Computed values

DFT-PBEsol gives I_{Cl} (3-fold site) in Na2Mn3Cl8 (R-3m) (1 in every 16 substituted) a computed widest gap near the Fermi level of 1.528 eV and a computed gap between filled and empty levels of 1.528 eV.

hybrid DFT (HSE06) predicts that Va_{O}[0] (2-fold site) in BaTl2Cr2O8 (R-3m) (periodic cell with 26 atoms) (remark: doubtful) has a computed widest gap near the Fermi level of 2.438 eV.

hybrid DFT (HSE06) predicts that Al_{Ga} in hexagonal InGaO3 (doped with 12.5% aluminum) has a computed widest gap near the Fermi level of 3.380 eV and a computed gap between filled and empty levels of 3.380 eV. As measured, undoped InGaO3 (β-Ga2O3 type, C2/m) has a band gap of 3.3 eV (approximate).

r²SCAN+D3(BJ) gives Va_{Te}[0] in LaCuOTe (P4/nmm) (periodic cell with 32 atoms) a computed widest gap near the Fermi level of 1.207 eV and a computed gap between filled and empty levels of 1.207 eV. In the lab, undoped LaCuOTe (ZrCuSiAs type, P4/nmm) shows a band gap of 2.3 eV (direct).

r²SCAN50 predicts that 2H-WS2 has a computed widest gap near the Fermi level of 3.622 eV and a computed gap between filled and empty levels of 3.622 eV. In the lab, WS2 (P63/mmc) shows a band gap of 1.35 eV (indirect).

r²SCAN+D3(BJ)-ATM predicts that N_{O} (site 1 of 2) in Ca2VO3 (Immm) (1 in every 24 substituted) (remark: doubtful) has a computed widest gap near the Fermi level of 1.062 eV.

hybrid DFT (HSE06) predicts that As_{N} (site 2 of 5) in Sc3Ga3Al2N8 (C2/m) (1 in every 24 substituted) has a computed widest gap near the Fermi level of 2.553 eV and a computed gap between filled and empty levels of 2.553 eV.

SCAN+rVV10 gives S_{As} in InAl2P2As (P63mc) (1 in every 8 substituted) a computed widest gap near the Fermi level of 0.637 eV and a computed gap between filled and empty levels of 0.000 eV.